Computed values

formula & case & method & E$_{form}$ [eV] \\
\hline
hexagonal close-packed Os & neutral V$_{Os}$, 36-atom host supercell, chemical potentials taken from the elemental phases & PBE & 3.06 \\